DFT results

r2SCAN run on Sr2CuAu3As4 (#115) finished: nearest neighbours (Au–As) = 2.53 Å, nearest neighbours (Cu–As) = 2.62 Å, nearest neighbours (Sr–As) = 3.37 Å
r2SCAN run on TbNiAl (#189) finished: unscreened plasma energy of free electrons = 3.55 eV, least unscreened plasma energy over polarisations = 2.81 eV, lowest plasmon = 14.77 eV, sunlight absorbed by an opaque piece = 41 %, daylight through a 10 nm film = 21 %, width of hyperbolic range = 0.00 eV
r2SCAN run on K4P2Se6·4H2O (#64) finished: elastic constant (C44) = 5.1 GPa, elastic constant (C55) = 15.1 GPa, elastic constant (C66) = 5.5 GPa
r2SCAN run on RbRh4O8 (#12) finished: volume = 12 Å³/atom